Simulation summary

compound; space group; method; remark; total energy with respect to the NaCl-type structure [meV atom⁻¹]
SOD-MgO; -; r²SCAN; -; 199.5
NbN; P63mc; GGA-PBEsol; doubtful: it includes the strain energy of another functional's geometry; 286.0